{"compound": "an NbOI2-type monolayer of NbOBr2", "system": "at -1% biaxial strain, in a form with no polar shift, on the polar form's lattice", "method": "HSE06 on r2SCAN+rVV10 geometries", "remark": "not checked against measurements", "E_tot − E_tot(polar) [meV per 8-atom cell]": 18.41}